{"compound": "MnFe3Ir3Pd", "space_group": "C2/m", "method": "r²SCAN", "formation energy [eV/atom]": -0.21}
{"compound": "FeNi4Al3", "space_group": "#229", "method": "GGA-PBE", "formation energy [eV/atom]": -0.49}